The reaction Ru(cymene)(chd) → C16H21Ru* + H* (by C-H scission; Ru(cymene)(chd) = (1,3-cyclohexadiene)(p-cymene)ruthenium) at a full inhibitor layer of aniline (bound by aniline → C6H6N* + ½ H2; 1.9 per nm²), less one molecule per cell, on Ru (0001), bare (supercell area of 1.57 nm²) was studied in r2SCAN+rVV10, where its TS bond length of the reacting C–H pair equals 1.53 Å, its TS bond length of the reacting H–Ru pair equals 1.65 Å and its TS bond length of the reacting C–Ru pair equals 2.14 Å.

The reaction HfCpCl3 → C5H4Cl3Hf* + H* (by C-H scission; HfCpCl3 = trichloro(cyclopentadienyl)hafnium) at a full inhibitor layer of aniline (bound by aniline → C6H6N* + ½ H2; 2.0 per nm²) on W (110), bare (supercell area of 1.48 nm²) was studied in r2SCAN+rVV10, where its TS bond length of the reacting C–H pair equals 1.34 Å, its TS bond length of the reacting H–W pair equals 1.86 Å and its TS bond length of the reacting C–W pair equals 2.32 Å.